DFT results

Pr2Ti2O5S2 in I4/mmm was studied in MACE-MPA-0 (machine-learned potential), where its ΔHf equals -2.99 eV per atom.

Within SevenNet-l3i5+D3(BJ) (machine-learned potential), KMgZnBO3Cl2 in R3 is found to have a shear sound speed (polycrystalline) of 2.321 km/s and an elastic Debye temperature θD of 280.5 K.

CuZr2N in R-3m was studied in DFT-r2SCAN, where its ΔHf equals -0.95 eV per atom.

KYF4 in P4/mmm was studied in DFT (LDA), where its electron band mass equals 0.66 m₀.